{"formula": "SnSc2Se", "sg": "R-3m, #166", "xc": "PET-OMat-S (machine-learned potential)", "formation energy [eV per atom]": -1.07}
{"formula": "AlGa2InSb4", "sg": "P3m1, #156", "xc": "PBEsol", "formation energy [eV per atom]": -0.08}
{"formula": "LiGeF3", "sg": "R3m", "xc": "r2SCAN", "formation energy [eV per atom]": -2.62}
{"formula": "In5P2Sb3", "sg": "I-4m2, #119", "xc": "r2SCAN+D4", "remark": "doubtful: it includes the strain energy of another functional's geometry", "formation energy [eV per atom]": -0.23}
{"formula": "orthorhombic bismuth sulphide", "xc": "vdW-DF2", "formation energy [eV per atom]": -0.48, "experimental value": "formation enthalpy -143.1 kJ/mol (orthorhombic, 298 K)"}
{"formula": "BeCd3Te4", "sg": "P-43m", "xc": "MS2", "remark": "doubtful: it includes the strain energy of another functional's geometry", "formation energy [eV per atom]": -0.38}
{"formula": "Ga3In3N4As2", "sg": "P3m1, #156", "xc": "PET-MAD-S 1.6+D3(BJ) (machine-learned potential)", "formation energy [eV per atom]": -0.17}
{"formula": "Al6Os3Ti2Hf", "sg": "Imm2, #44", "xc": "LAK", "remark": "doubtful: it includes the strain energy of another functional's geometry", "formation energy [eV per atom]": -0.59}
{"formula": "Al3InP4", "sg": "Cm", "xc": "PET-OMAD-S (machine-learned potential)", "formation energy [eV per atom]": -0.46}
{"formula": "PdRuTi4", "sg": "P4/mmm, #123", "xc": "PBEsol", "formation energy [eV per atom]": -0.50}
{"formula": "PbZnAg2Se4", "sg": "I-4, #82", "xc": "GAM", "formation energy [eV per atom]": -0.21}
{"formula": "PtAgAs", "sg": "F-43m, #216", "xc": "PBEsol", "formation energy [eV per atom]": 0.05}
{"formula": "Cd3MgS4", "sg": "P-43m, #215", "xc": "PBEsol", "formation energy [eV per atom]": -0.82}
{"formula": "Zn2AgAu2Ca", "sg": "P-3m1, #164", "xc": "r2SCAN", "formation energy [eV per atom]": -0.45}
{"formula": "Ga4HgAs4S", "sg": "R3m, #160", "xc": "r2SCAN", "formation energy [eV per atom]": -0.43}
{"formula": "AuLaTe2", "sg": "Pnnm, #58", "xc": "PET-OMat-S (machine-learned potential)", "formation energy [eV per atom]": -0.99}